Simulation summary

Formula  Theory  Shortest distance to an W atom at the most stable adsorption site [Å]  zad − z_top(clean) at the lowest-energy site [Å]  q_Bader at the most stable adsorption site [e]  abs(ms) of the adatom from Hirshfeld partitioning, lowest-energy adsorption site [μB]
sodium adatom on tungsten (110)  r2SCAN+rVV10  3.20  2.78  0.83  0.00